Calculated properties

Calculations on wurtzite Al0.67Sc0.33N with B on 8.33% of the cation sites ((0001) film at +3% biaxial strain, one quasi-random Al28Sc16B4N48 cell, single domain) with r²SCAN (remark: not checked against measurements) yield an elastic constant C11 of 276 GPa, an elastic constant C12 of 125 GPa, an elastic constant C13 of 119 GPa, an elastic constant C33 of 147 GPa and an elastic constant C44 of 118 GPa. Calculations on orthorhombic Pca2_1 Hf0.5Zr0.5O2 with La and Sc on 6.25% and 6.25% of the cation sites and compensating V_O on 3.12% of the O sites (σ = 0, Hf14Zr14La2Sc2O62 SQS (one configuration), monodomain, direction 1 = longest axis, direction 3 = +P defined from the fluorite structure) with HSE (remark: not checked against measurements; the polar phase is strongly distorted) yield an elastic constant C11 of 295 GPa, an elastic constant C22 of 391 GPa, an elastic constant C33 of 390 GPa, an elastic constant C23 of 130 GPa, an elastic constant C13 of 99 GPa and an elastic constant C12 of 119 GPa. With r²SCAN, we obtain for wurtzite AlN with Ga on 16.7% of the cation sites and La on 16.7% of the cation sites (stress-free, one quasi-random Al32Ga8La8N48 cell, single domain) (remark: not checked against measurements) an elastic constant C11 of 278 GPa, an elastic constant C12 of 123 GPa, an elastic constant C13 of 99 GPa, an elastic constant C33 of 306 GPa and an elastic constant C44 of 78 GPa. With r2SCAN+rVV10, we obtain for polar orthorhombic ZrO2 (S.G. 29, Pca21), 3.12% O site vacancies, uncompensated (Zr32O62 supercell, +2% biaxial strain in the (001) film plane, monodomain, long axis in direction 1 and fluorite-referenced polarization in direction 3) (remark: not checked against measurements) an elastic constant C11 of 272 GPa, an elastic constant C22 of 346 GPa, an elastic constant C33 of 301 GPa, an elastic constant C23 of 98 GPa, an elastic constant C13 of 72 GPa and an elastic constant C12 of 86 GPa. Calculations on polar orthorhombic (Pca21) Hf0.5Zr0.5O2 with La on 6.25% of the cation sites and compensating vacancies on 1.56% of the O sites ((111) film at +3% biaxial strain, one quasi-random Hf15Zr15La2O63 cell, single domain, axis 1 the long one and 3 along the polarization as counted from fluorite) with r²SCAN (remark: not checked against measurements; the polar phase is strongly distorted) yield an elastic constant C11 of 233 GPa, an elastic constant C22 of 328 GPa, an elastic constant C33 of 333 GPa, an elastic constant C23 of 105 GPa, an elastic constant C13 of 65 GPa and an elastic constant C12 of 84 GPa. With GGA-PBEsol, we obtain for polar orthorhombic (Pca21) Hf0.5Zr0.5O2 with Ba on 3.12% of the cation sites and compensating vacancies on 1.56% of the O sites ((111) film at +3% biaxial strain, one quasi-random Zr16Hf15BaO63 cell, single domain, axis 1 the long one and 3 along the polarization as counted from fluorite) (remark: not checked against measurements) an elastic constant C11 of 210 GPa, an elastic constant C22 of 321 GPa, an elastic constant C33 of 325 GPa, an elastic constant C23 of 91 GPa, an elastic constant C13 of 47 GPa and an elastic constant C12 of 67 GPa. With r2SCAN+rVV10, we obtain for Gd-doped wurtzite AlN with Gd on 8.33% of cation sites (film orientation (0001), +3% biaxial strain, single quasi-random Al44Gd4N48 supercell, mono-domain) (remark: not checked against measurements) an elastic constant C11 of 310 GPa, an elastic constant C12 of 103 GPa, an elastic constant C13 of 108 GPa, an elastic constant C33 of 265 GPa and an elastic constant C44 of 119 GPa. With HSE, we obtain for wurtzite-type AlN with beryllium substituted on 8.33% and hafnium on 8.33% of the cation sites (zero stress, one Al40Be4Hf4N48 special quasirandom structure (SQS), single-domain) (remark: not checked against measurements) an elastic constant C11 of 368 GPa, an elastic constant C12 of 141 GPa, an elastic constant C13 of 120 GPa, an elastic constant C33 of 303 GPa and an elastic constant C44 of 113 GPa. With r2SCAN+rVV10, we obtain for wurtzite GaN with Be on 4.17% of the cation sites and O on 4.17% of the anion sites (stress-free, one quasi-random Ga46Be2N46O2 cell, single domain) (remark: not checked against measurements) an elastic constant C11 of 344 GPa, an elastic constant C12 of 125 GPa, an elastic constant C13 of 94 GPa, an elastic constant C33 of 399 GPa and an elastic constant C44 of 94 GPa. With DFT-LDA, we obtain for wurtzite-type AlN with beryllium substituted on 8.33% and zirconium on 8.33% of the cation sites (zero stress, one Al40Be4Zr4N48 special quasirandom structure (SQS), single-domain) (remark: not checked against measurements) an elastic constant C11 of 355 GPa, an elastic constant C12 of 145 GPa, an elastic constant C13 of 126 GPa, an elastic constant C33 of 296 GPa and an elastic constant C44 of 104 GPa. Calculations on Sc-substituted polar orthorhombic HfO2 with Sc on 6.25% of cation sites and 1.56% of the O sites vacant to compensate it ((001) thin film under 0% epitaxial strain, equal biaxial, one Hf30Sc2O63 SQS supercell, single-domain, Cartesian 1 along the longest lattice vector of the polar cell, 3 along +P with fluorite as the zero of polarization) with r2SCAN+rVV10 (remark: not checked against measurements) yield an elastic constant C11 of 397 GPa, an elastic constant C22 of 405 GPa, an elastic constant C33 of 405 GPa, an elastic constant C23 of 133 GPa, an elastic constant C13 of 119 GPa and an elastic constant C12 of 155 GPa. With r²SCAN, we obtain for polar orthorhombic (Pca21) Hf0.5Zr0.5O2 with Y on 12.5% of the cation sites and Nb on 12.5% of the cation sites (stress-free, one quasi-random Hf12Zr12Y4Nb4O64 cell, single domain, axis 1 the long one and 3 along the polarization as counted from fluorite) (remark: not checked against measurements) an elastic constant C11 of 300 GPa, an elastic constant C22 of 368 GPa, an elastic constant C33 of 363 GPa, an elastic constant C23 of 117 GPa, an elastic constant C13 of 83 GPa and an elastic constant C12 of 110 GPa.